Calculations on monoclinic Ag1 In1 Se3 Zn1 [Cm, #8] (start: r²SCAN, carriers: holes) with G0W0 from r2SCAN, with spin-orbit coupling where it matters, averaged at 300 K, over all directions yield an avg. mh* at the G0W0 level of 0.65 mₑ.

Calculations on NbZn2Ga [P4/mmm] with DFT-r2SCAN yield a total magnetic moment per atom of 0.00 μB per atom.

With Boltzmann equation in r2SCAN, we obtain for rhombohedral As1 K1 Mg1 O4 [R3̄, #148] a fraction of the phonon thermal conductivity carried by interband tunneling at 300 K (r2SCAN BTE) of 6.67 %, a ratio of maximum to minimum directional lattice thermal conductivity at 300 K from the Boltzmann transport equation with the r2SCAN functional of 2.10, a r2SCAN BTE phonon thermal conductivity κph in the direction of poorest heat conduction at 300 K of 2.45 W/m-K, a r2SCAN Boltzmann-equation mean phonon linewidth relative to frequency at 300 K of 2.00 %, a direction-averaged lattice contribution to the thermal conductivity at 300 K from Boltzmann transport theory at the r2SCAN level of 4.24 W/m-K and a r2SCAN orientationally averaged lattice thermal conductivity κ_lat for 20 nm grains at 300 K of 1.86 W/m-K.

With r2SCAN's bands fitted to HSE06's (with spin-orbit coupling), we obtain for rhombohedral Ba5 O1 S4 [R3̄m, #166] (temperature: 900, bands: hse06, carriers: electrons, doping: 19) a SOC-included HSE06 gap of the input bands of 3.05 eV.

Calculations on orthorhombic Ge1 Hg1 N2 [Pna2₁, #33] with r2SCAN's bands fitted to HSE06's (with spin-orbit coupling) yield a SOC-included HSE06 gap of the input bands of 1.15 eV.

With DFT-r2SCAN, we obtain for rhombohedral Ga1 O2 Sn1 [R3̄m, #166] a formation energy per atom of -1.52 eV atom⁻¹.

With AMSET without the carriers' screening of phonons (r2SCAN's bands fitted to HSE06's, with spin-orbit coupling), we obtain for monoclinic Cd1 Cu2 Se2 Si1 Te2 [C2, #5] (temperature: 300, bands: hse06, carriers: holes, doping: 19) a Seebeck coefficient calculated with AMSET at 300 K and a hole concentration of 10¹⁹ cm⁻³ of 208 uV/K, an AMSET-calculated p-type power factor maximized over carrier concentration at 300 K of 7.2 μW/(cm K²), a p-type PF_max (AMSET, best axis, 300 K) of 9.3 μW/(cm K²), a ratio of the maximum p-type power factor along the best axis to the worst-axis power factor at the same carrier concentration (AMSET, 300 K) of 2.7 and a peak p-type ZT at 300 K with an assumed lattice thermal conductivity of 0.17.

Calculations on tetragonal In2 P4 Sn1 Zn1 [I4̄2m, #121] with DFT-HSE06 yield a theoretical Eg of 1.52 eV.

With the RPA on parting layers (on PBEsol's orbitals, with r2SCAN+D4's spacing and relaxation), we obtain for trigonal Bi₂Ge₂Te₅ an E_exf (RPA) of 16.0 meV/Å^2.

Calculations on rhombohedral Bi3 Se6 Y1 [R3̄, #148] with r2SCAN+rVV10 yield a volume of 31.1 Å3/atom.

With r2SCAN+rVV10, we obtain for rhombohedral Ca3 Mg2 Ni13 [R3̄m, #166] a volume of 13.6 Å3/atom.

With DFT-HSE06, we obtain for cubic Ge1 In4 S4 [Pa3̄, #205] an ω_max(Γ) in HSE06 without LO-TO splitting of 330 1/cm, a dS/dΩ of the strongest Raman line within 150–450 cm⁻¹ (HSE06) of 730.8 10⁻⁹ per cm and steradian, a sum of HSE06 scattering efficiencies of all Raman peaks from 150 to 450 cm⁻¹ excluding longitudinal optical phonons of 2859.3 10⁻⁹ per cm and steradian, an integrated intensity of the strongest Raman peak between 150 and 450 cm⁻¹ relative to the whole spectrum (HSE06) of 9 % and a position of the strongest Raman peak between 150 and 450 cm⁻¹ (HSE06) of 199 1/cm.